Computed values

V_Ga near the interface of Al₂O₃ with the (110) face of In₀.₅Ga₀.₅As, 5.0 Å into the In0.5Ga0.5As from interface 1, the upper (110) face of In0.5Ga0.5As against Al2O3, at a site bonded to 4 As
functional: HISS
remark: one site in one model; a metastable level in HSE06; the defect moves or rebonds away from this site; not converged with the cell's size; the same calculation in HSE06 missed its lab check
transition level above valence band of In0.5Ga0.5As (+1/0): 0.81 eV
transition level above valence band of In0.5Ga0.5As (0/-1): 0.66 eV